When Ba2AgIn3Ge4 (P-4m2) is calculated with r²SCAN, the ε″ (interband, 3 eV) is 16 and the ε″ (interband, 5 eV) is 6.1.

When Sc4TiAu5 (P4/mmm) is calculated with r²SCAN, the width of the energy range where the principal components of Re ε differ in sign is 0.00 eV and the average interband contribution to Im(ε) in the 800–2500 nm range is 20.

We ran r²SCAN on orthorhombic Sc₃Zn₁₁ (No. 71) and found that its lightness in the CIE L*a*b* color space is 78, its color coordinate a* is 2, its CIELAB yellow-blue coordinate b* is 5 and its CIELAB chroma C* is 6.

We ran r²SCAN on tetragonal BaPd₄BiP₂ (No. 123) and found that its electron occupation of the 5p subshell per barium atom is 6.0, its barycentre of the filled part of the Ba 5p band referenced to the Fermi energy is -13.91 eV, its electron occupation of the 4d subshell per palladium atom is 9.3, its barycentre of the filled part of the Pd 4d band referenced to the Fermi energy is -3.45 eV, its electron occupation of the 6s subshell per bismuth atom is 1.8 and its barycentre of the filled part of the Bi 6s band referenced to the Fermi energy is -11.17 eV.

When orthorhombic Sc₂ZrNi₄Si₄ (No. 71) is calculated with r²SCAN, the ħω_p is 2.84 eV, the root-mean-square Fermi velocity is 2.94 ×10⁵ m/s, the ρ·λ is 20.1 ×10⁻¹⁶ Ω m², the minimum unscreened plasma frequency is 2.30 eV, the maximum Drude plasma frequency is 3.60 eV and the ρ × λ (best axis) is 14.3 ×10⁻¹⁶ Ω m².

We ran r²SCAN on triclinic Ni₇Ir₂Cu₂ (No. 2) and found that its local magnetic moment on Ir is 0.61 Bohr magnetons and its local magnetic moment on Cu is 0.07 Bohr magnetons.

We ran r²SCAN on cubic Y₁₂Ni₆Sn (No. 204) and found that its electron occupation of the 4d subshell per yttrium atom is 2.1, its barycentre of the filled part of the Y 4d band referenced to the Fermi energy is -1.58 eV, its electron occupation of the 3d subshell per nickel atom is 8.9, its barycentre of the filled part of the Ni 3d band referenced to the Fermi energy is -2.04 eV, its electron occupation of the 5s subshell per tin atom is 1.4 and its barycentre of the filled part of the Sn 5s band referenced to the Fermi energy is -7.52 eV.

We ran HSE06 on cubic Na₆FeBr₂Cl₆ (No. 225) and found that its theoretical band-gap energy is 4.0 eV.